Ba1 Hf2 K1 O6 (space group Fm-3m, cubic) by DFT-PBEsol → electronic density of states near the Fermi level (within about 0.2 eV) 0.644 states/eV per atom
ordered Sn0.125Si0.875 (space group P3m1, trigonal) by SCAN+rVV10 → electronic density of states near the Fermi level (within about 0.2 eV) 0.065 states/eV per atom
Ir7Sn (space group Fm-3m) by SOGGA → electronic density of states near the Fermi level (within about 0.2 eV) 0.779 states/eV per atom
Ag5 Hf1 (space group P4/mmm, tetragonal), -1% equibiaxial strain in (001) by PBEsol+SOC → electronic density of states near the Fermi level (within about 0.2 eV) 0.531 states/eV per atom
ordered Sn0.5Ge0.5 (space group R-3m, rhombohedral), +2% equibiaxial strain in (0001) by DFT-HSE06 → electronic density of states near the Fermi level (within about 0.2 eV) 0.092 states/eV per atom
As1 Cd1 Mn2 N1 (space group Cmcm, orthorhombic) by optB88-vdW → electronic density of states near the Fermi level (within about 0.2 eV) 0.520 states/eV per atom, largest local spin magnetic moment μ_spin 1.837 μ_B
Ag1 F5 Rb2 (space group P4/mmm, tetragonal) by DFT-r2SCAN → electronic density of states near the Fermi level (within about 0.2 eV) 0.656 states/eV per atom
Al2 N2 Ti3 V1 (space group P3m1, trigonal) by WC → electronic density of states near the Fermi level (within about 0.2 eV) 0.541 states/eV per atom
Ga1 Nb1 Ni4 (space group C2/m, monoclinic), +2% equibiaxial strain in (010) by DFT (LDA) → electronic density of states near the Fermi level (within about 0.2 eV) 0.762 states/eV per atom
B4 Sc1 Ta1 (space group Immm, orthorhombic) by DFT-r2SCAN → electronic density of states near the Fermi level (within about 0.2 eV) 0.118 states/eV per atom, isotropically averaged Drude plasma energy 4.503 eV, orientationally averaged ρλ figure of merit 20.09 10⁻¹⁶ Ω m²
In1 Ta3 (space group P4/mmm, tetragonal) by DFT-PBEsol → electronic density of states near the Fermi level (within about 0.2 eV) 0.555 states/eV per atom, ⟨vF⟩ 3.610 10⁵ m/s, shear modulus (VRH average) 79.75 GPa, isotropic Young's modulus in the Voigt–Reuss–Hill (VRH) scheme 206.8 GPa, elastic stiffness coefficient c11 254.1 GPa, elastic stiffness coefficient c12 152.2 GPa
Al3 Ir2 Rh1 Zr3 (space group P-62m, hexagonal) by MS2 → electronic density of states near the Fermi level (within about 0.2 eV) 0.530 states/eV per atom
Ca1 La2 Zn1 (space group P4/mmm, tetragonal), +1.6% equibiaxial strain in (100) by MS-PBEl → electronic density of states near the Fermi level (within about 0.2 eV) 1.081 states/eV per atom, ⟨vF⟩ 2.504 10⁵ m/s, E_strained − E_unstrained 1.974 meV per atom, mean biaxial stress (tension positive) 0.627 GPa
Au2 Cd1 Se1 Sn1 Te3 (space group Cm, monoclinic) by vdW-DF3-opt2 (remark: doubtful: the cells may differ in a second way, such as a distortion that only some of them made, so their differences needn't come from the stated change) → electronic density of states near the Fermi level (within about 0.2 eV) 0.098 states/eV per atom
Heusler Co2MnGa (space group Fm-3m) by DFT-HSE06 → electronic density of states near the Fermi level (within about 0.2 eV) 0.269 states/eV per atom, electron spin polarization in an energy window around EF -6.88 %, largest local spin magnetic moment μ_spin 4.015 μ_B; vs experiment: ordered moment = 3 μB (L21, for Mn)
Fe2CoGe (space group P4/mmm), -0.5% biaxial strain in the (100) plane by DFT-r2SCAN → electronic density of states near the Fermi level (within about 0.2 eV) 0.639 states/eV per atom, ⟨vF⟩ 4.243 10⁵ m/s, electron spin polarization in an energy window around EF -46.39 %, largest local spin magnetic moment μ_spin 2.898 μ_B, E_strained − E_unstrained 0.378 meV per atom, mean biaxial stress (tension positive) -0.917 GPa
CaLa2PtO (space group P4/mmm) by r2SCAN+rVV10 → electronic density of states near the Fermi level (within about 0.2 eV) 0.669 states/eV per atom
Sc3 Zr1 (space group P4/mmm, tetragonal) by DFT-r2SCAN → electronic density of states near the Fermi level (within about 0.2 eV) 1.479 states/eV per atom, ⟨vF⟩ 2.303 10⁵ m/s, shear modulus (VRH average) 27.02 GPa, isotropic Young's modulus in the Voigt–Reuss–Hill (VRH) scheme 70.56 GPa, elastic stiffness coefficient c11 109.7 GPa, elastic stiffness coefficient c12 18.74 GPa
ordered SnSSe0.5Te0.5 (space group P3m1, trigonal), -0.5% axial strain in the [1-100] direction by r2SCAN+D3(BJ) → electronic density of states near the Fermi level (within about 0.2 eV) 0.186 states/eV per atom, E_strained − E_unstrained 0.129 meV per atom, tension-positive uniaxial stress -0.398 GPa
Al1 Cu1 Pd1 Zr1 (space group F-43m, cubic) by DFT-HSE06 → electronic density of states near the Fermi level (within about 0.2 eV) 0.281 states/eV per atom, ⟨vF⟩ 5.321 10⁵ m/s
Mn1 Zn4 Zr1 (space group F-43m, cubic) by SCAN+rVV10 → electronic density of states near the Fermi level (within about 0.2 eV) 0.517 states/eV per atom, electron spin polarization in an energy window around EF -42.93 %, largest local spin magnetic moment μ_spin 3.310 μ_B
Pt1 Ta4 (space group Fmmm, orthorhombic) by DFT-r2SCAN → electronic density of states near the Fermi level (within about 0.2 eV) 1.008 states/eV per atom
ordered CaIn0.5Ga0.5N (space group P4mm, tetragonal), external pressure of 9 GPa by r2SCAN+SOC → electronic density of states near the Fermi level (within about 0.2 eV) 0.126 states/eV per atom
Ca1 In1 Mg1 (space group P4/nmm, tetragonal), external pressure of 4 GPa by DFT (LDA) → electronic density of states near the Fermi level (within about 0.2 eV) 0.395 states/eV per atom
Ca1 Pt2 Ti1 Zr1 (space group I-4m2, tetragonal) by DFT-HSE06 → electronic density of states near the Fermi level (within about 0.2 eV) 0.403 states/eV per atom, shear modulus (VRH average) 40.89 GPa, isotropic Young's modulus in the Voigt–Reuss–Hill (VRH) scheme 110.0 GPa, elastic stiffness coefficient c11 182.7 GPa, elastic stiffness coefficient c12 85.03 GPa, elastic stiffness coefficient c13 93.21 GPa
Au2 In2 Sb1 Sn1 (space group R3m, rhombohedral) by r2SCAN+SOC → electronic density of states near the Fermi level (within about 0.2 eV) 0.303 states/eV per atom
Ni6Te3Se (space group R3) by DFT-PBEsol → electronic density of states near the Fermi level (within about 0.2 eV) 0.368 states/eV per atom, shear modulus (VRH average) 45.77 GPa, isotropic Young's modulus in the Voigt–Reuss–Hill (VRH) scheme 120.8 GPa, elastic stiffness coefficient c11 182.1 GPa, elastic stiffness coefficient c12 99.70 GPa, elastic stiffness coefficient c13 65.27 GPa
As1 Au3 Se4 (space group P-43m, cubic) by DFT (LDA) → electronic density of states near the Fermi level (within about 0.2 eV) 0.589 states/eV per atom
Co1 Mn1 Ni1 Pt1 (space group Pmmm, orthorhombic), under biaxial strain of +1.5% in the (001) plane, other dimensions fixed by DFT-HSE06 → electronic density of states near the Fermi level (within about 0.2 eV) 0.262 states/eV per atom, electron spin polarization in an energy window around EF -36.22 %, largest local spin magnetic moment μ_spin 4.262 μ_B, E_strained − E_unstrained 5.732 meV per atom, mean biaxial stress (tension positive) 4.388 GPa
MgScCu (space group Cmcm), on the lattice of MgScPt by HISS → electronic density of states near the Fermi level (within about 0.2 eV) 0.537 states/eV per atom
Ru3 Si4 W1 (space group R3, rhombohedral) by DFT-HSE06 → electronic density of states near the Fermi level (within about 0.2 eV) 0.324 states/eV per atom, shear modulus (VRH average) 111.8 GPa, isotropic Young's modulus in the Voigt–Reuss–Hill (VRH) scheme 290.2 GPa, elastic stiffness coefficient c11 424.2 GPa, elastic stiffness coefficient c12 154.7 GPa, elastic stiffness coefficient c13 127.1 GPa
TaVNi6 (space group Cmmm), +3% uniaxial strain along [100] by optB88-vdW → electronic density of states near the Fermi level (within about 0.2 eV) 0.577 states/eV per atom